Task: estimate the r2SCAN+rVV10 result for Rb3BiBr6 (Pnma, orthorhombic).
Answer: B0 16 GPa

Q: What does r2SCAN+rVV10 give for In2BiAs (I-42d)?
A: The B0 is 48 GPa.

Q: What does DFT (r2SCAN) give for V2Te2O9 (Fdd2, orthorhombic)?
A: The B0 is 39 GPa.

Q: What does DFT (r2SCAN) give for BiSc3Te2 (R-3m, rhombohedral)?
A: The B0 is 66 GPa.